At the r2SCAN level, Re substituting for Mn in MnFe2Ni5 (space group C2/m) (1 in 4) shows a cell length a of 7.890 Å, a b lattice parameter of 3.581 Å, a c of 7.221 Å, an average distance from the dopant site to its 12 nearest neighbors of 2.544 Å and a per-atom volume change ΔV/V0 of 0.118 %.
According to HSE06, P_O in tetragonal beryllium oxide BeO (space group P4_2/mnm, no. 136) (1 of 16 replaced) has a cell length a of 4.692 Å, a c of 2.747 Å, an average distance from the dopant site to its 4 nearest neighbors of 2.001 Å and a per-atom volume change ΔV/V0 of 6.761 %.
According to r2SCAN, Nb_Ti (next to 3 C and 1 N) in monoclinic C3N2Ti8 (space group C2/m, no. 12) (1 of 16 replaced) has a cell length a of 10.52 Å, a b lattice parameter of 6.054 Å, a c of 5.278 Å, an average distance from the dopant site to its 4 nearest neighbors of 2.182 Å and a per-atom volume change ΔV/V0 of 0.527 %.
According to r2SCAN+rVV10, As substituting for Hg in montroydite (HgO) (space group Pnma) (1 in 16) has a cell length a of 6.854 Å, a c of 3.462 Å, an average distance from the dopant site to its 2 nearest neighbors of 1.798 Å and a per-atom volume change ΔV/V0 of -2.324 %.